Simulation summary

Formula; Symmetry; Functional; Remark; Enthalpy of formation [eV atom⁻¹]
Ba2CaGa2P4; C2/m; PBEsol+D3; doubtful: it includes the strain energy of another functional's geometry; -0.97